DFT results

rev-vdW-DF2 gives a parallel bilayer of MoSe2 sliding from AbA BcB to AbA CaC stacking (at -1% biaxial strain, sites lettered from the bottom, anions in capitals) (remark: the same calculation in r2SCAN+rVV10 missed its lab check; sensitive to the choice of valence shells) a shear domain wall thickness in the FK model of 3.89 nm.
rev-vdW-DF2 gives one C atom filling a monovacancy 2.1 Å beneath the Ru(0001) surface (C relaxes off the site) a height of C relative to the top atomic plane of the clean surface of -0.97 angstrom, a deviation of the carbon atom from the regular lattice position of 1.76 angstrom, a shortest C–Ru distance of 1.93 angstrom, a Bader net atomic charge Q(C) of -0.65 e and a maximum host-atom displacement Δr_max of 0.16 angstrom.
RPBE//rev-vdW-DF2 predicts that cyclo-CH2CH2CH2CHCHCH adsorbed on Cu(111) (remark: the same calculation in rev-vdW-DF2 missed its lab check) has an E_f (vs. CH4(g), H2(g)) of 7.47 eV.
ωB97M-V//r²SCAN+rVV10 predicts that the reaction OH* + imidazole → N2C3H3* + H2O on a-Al2O3 (7.2 OH/nm²) (1.11 nm² cell) (remark: not checked against measurements; one patch of a glass that a learned potential made; other bonds change too; the slab has a lower form) has a reaction energy before product desorption, relative to the separated reactants of -0.15 eV, an overall reaction energy, separated reactants to separated products of 0.84 eV and a ΔE_des (gaseous product) of 0.99 eV.
LAK on r²SCAN geometries gives an In atom (bonded to 5 O at 2.09 to 2.16 Å) in InGaZnO4 (amorphous, low density, 5.53 g/cm³) (defect-free, quenched sample 4) (remark: such values missed their lab check, which had only other elements; a learned potential made the glass) a ¹¹⁵In quadrupolar coupling constant C_Q of 215 MHz.
r²SCAN+rVV10 with HSE06 band edges gives the point defect Co_Zn in zincblende zinc telluride (with the pure elements as reservoirs) (remark: not checked against measurements) a midgap formation energy of 1.14 eV and a most stable charge state with the Fermi level at midgap of 0.00 e.
r²SCAN+rVV10 predicts that Lu-doped rutile TiO2 with 2 Lu replacing Ti and 1 O vacancy per 8 formula units (lowest arrangement found, stress-free, space group Imm2, the ideal rutile cell's axes a ≤ b) (remark: not checked against measurements) has a lattice parameter along the a axis of 4.694 angstrom, a length of lattice vector b of 4.694 angstrom, a unit cell parameter c of 3.106 angstrom, a volume per formula unit of 34.10 Å³ and a maximum deviation of the cell angles from 90° of 4.8 deg.
B2GP-PLYP-D3(BJ)//ωB97X-D3(BJ) predicts that the gas-phase dissociative electron attachment e⁻ + BCl → B + Cl⁻ (remark: not checked against measurements) has a thermochemical reaction threshold ΔE(0 K) of 1.62 eV.